Calculated properties

Task: estimate the PBE0-D3(BJ)//ωB97X-D3(BJ) result for the gas-phase dissociative ionization e⁻ + C2H3Cl → C2H3⁺ + Cl + 2 e⁻ (parent molecule: chloroethylene).
Answer: E_th (thermochemical, 0 K) 12.73 eV

Task: estimate the ωB97M-V//ωB97X-D3(BJ) result for the gas-phase dissociative electron attachment e⁻ + ZnMe(Me-amd) → Zn(Me-amd) + CH3⁻ (Me-amd: N,N'-dimethylacetamidinato) (remark: not checked against measurements).
Answer: E_th (thermochemical, 0 K) 3.13 eV

Task: estimate the r²SCAN-D4//ωB97X-D3(BJ) result for the gas-phase electron-impact dissociative ionization WFCl3 + e⁻ → F⁺ + WCl3 + 2e⁻ (remark: not checked against measurements).
Answer: E_th (thermochemical, 0 K) 22.77 eV

Q: What does r²SCAN-D4//ωB97X-D3(BJ) give for the gas-phase ion-pair formation e⁻ + Ti(vinyl)Cl3 → TiCl3⁻ + C2H3⁺ + e⁻ (remark: not checked against measurements)?
A: The E_th (thermochemical, 0 K) is 9.54 eV.

Q: What does B2GP-PLYP-D3(BJ)//ωB97X-D3(BJ) give for the reaction NbOBr2(g) + e⁻ → NbOBr⁺(g) + Br(g) + 2e⁻ (remark: not checked against measurements)?
A: The E_th (thermochemical, 0 K) is 11.97 eV.

Q: What does ωB97M-V//ωB97X-D3(BJ) give for the reaction TaF3(OH)(g) + e⁻ → TaF2(OH)⁺(g) + F(g) + 2e⁻ (remark: not checked against measurements)?
A: The E_th (thermochemical, 0 K) is 13.24 eV.

Task: estimate the PBE0-D3(BJ)//ωB97X-D3(BJ) result for the gas-phase DEA reaction ZrF2Cl2 + e⁻ → ZrFCl2 + F⁻ (remark: not checked against measurements).
Answer: E_th (thermochemical, 0 K) 3.21 eV

Q: What does B2GP-PLYP-D3(BJ)//ωB97X-D3(BJ) give for the gas-phase dissociative ionization e⁻ + Hf(NH2)3(NMe2) → Hf(NH2)2(NMe2) + NH2⁺ + 2 e⁻ (remark: not checked against measurements)?
A: The E_th (thermochemical, 0 K) is 15.66 eV.

Task: estimate the B2GP-PLYP-D3(BJ)//ωB97X-D3(BJ) result for the gas-phase DEA reaction Hf(SiH3)Cl3 + e⁻ → Hf(SiH3)Cl2 + Cl⁻ (remark: not checked against measurements).
Answer: E_th (thermochemical, 0 K) 1.96 eV

Q: What does r²SCAN-D4//ωB97X-D3(BJ) give for the gas-phase DEA reaction RuF3 + e⁻ → RuF2 + F⁻ (remark: not checked against measurements)?
A: The E_th (thermochemical, 0 K) is 0.20 eV.

Q: What does r²SCAN-D4//ωB97X-D3(BJ) give for the gas-phase dissociative electron attachment e⁻ + SiMeBr3 → SiMeBr2⁻ + Br (remark: not checked against measurements)?
A: The E_th (thermochemical, 0 K) is 1.68 eV.

Q: What does PBE0-D3(BJ)//ωB97X-D3(BJ) give for the gas-phase ion-pair formation e⁻ + GeMeCl3 → GeCl3⁻ + CH3⁺ + e⁻ (remark: not checked against measurements)?
A: The E_th (thermochemical, 0 K) is 9.50 eV.

Q: What does PBE0-D3(BJ)//ωB97X-D3(BJ) give for the gas-phase dissociative ionization e⁻ + TiCl4(PMe3) → TiCl3(PMe3)⁺ + Cl + 2 e⁻ (remark: not checked against measurements)?
A: The E_th (thermochemical, 0 K) is 10.09 eV.

Task: estimate the r²SCAN-D4//ωB97X-D3(BJ) result for the gas-phase dissociative ionization e⁻ + IrCp(cod) → IrCp + cod⁺ + 2 e⁻ (cod: 1,5-cyclooctadiene) (remark: not checked against measurements).
Answer: E_th (thermochemical, 0 K) 13.52 eV

Task: estimate the r²SCAN-D4//ωB97X-D3(BJ) result for the gas-phase dissociative ionization e⁻ + SnCl3(NHMe) → SnCl3 + NHMe⁺ (rearranged) + 2 e⁻ (remark: not checked against measurements).
Answer: E_th (thermochemical, 0 K) 8.63 eV

Task: estimate the CCSD(T)//ωB97X-D3(BJ) result for the dissociative attachment of a free electron to GaH3(PH3) (gas phase, products GaH2(PH3)⁻ and H) (remark: not checked against measurements).
Answer: E_th (thermochemical, 0 K) 2.46 eV

Q: What does CCSD(T)//ωB97X-D3(BJ) give for the gas-phase ion-pair formation e⁻ + HfCpMe2 → HfMe2⁺ + Cp⁻ + e⁻ (remark: not checked against measurements)?
A: The E_th (thermochemical, 0 K) is 9.16 eV.

Task: estimate the CCSD(T)//ωB97X-D3(BJ) result for the gas-phase dissociative electron attachment e⁻ + ZrOCl → ZrCl + O⁻ (remark: not checked against measurements; some of this molecule's thresholds have a large triples correction; a ground state's spin is unsure).
Answer: E_th (thermochemical, 0 K) 6.69 eV

Task: estimate the B2GP-PLYP-D3(BJ)//ωB97X-D3(BJ) result for the gas-phase dissociative electron attachment e⁻ + MoCp(NH2) → Mo(NH2)⁻ + Cp (remark: not checked against measurements).
Answer: E_th (thermochemical, 0 K) 3.62 eV

Q: What does B2GP-PLYP-D3(BJ)//ωB97X-D3(BJ) give for the dissociative attachment of a free electron to SiCl(NH2)3 (gas phase, products Si(NH2)3⁻ and Cl) (remark: not checked against measurements)?
A: The E_th (thermochemical, 0 K) is 4.39 eV.

Task: estimate the CCSD(T)//ωB97X-D3(BJ) result for the gas-phase dissociative ionization e⁻ + Ta(O)Me3 → Ta(O)Me2⁺ + CH3 + 2 e⁻ (remark: not checked against measurements).
Answer: E_th (thermochemical, 0 K) 10.75 eV

Task: estimate the CCSD(T)//ωB97X-D3(BJ) result for the reaction IrOBr(g) + e⁻ → IrBr⁺(g) + O(g) + 2e⁻ (remark: not checked against measurements; some of this molecule's thresholds have a large triples correction; spin-contaminated).
Answer: E_th (thermochemical, 0 K) 14.15 eV

Task: estimate the PBE0-D3(BJ)//ωB97X-D3(BJ) result for the gas-phase dissociative electron attachment e⁻ + SiMe2(CF3) → SiMe(CF3)⁻ + CH3 (remark: not checked against measurements).
Answer: E_th (thermochemical, 0 K) 1.40 eV

Task: estimate the r²SCAN-D4//ωB97X-D3(BJ) result for the formation of the MoHCl3⁺/H⁻ ion pair in electron collisions with free MoH2Cl3 molecules (remark: not checked against measurements).
Answer: E_th (thermochemical, 0 K) 9.97 eV